{"formula": "monoclinic C6H14Mo2N2O8S4Zn", "sg": "P21", "xc": "r²SCAN+rVV10", "mean Bader basin volume (S) [Å³]": 27.3}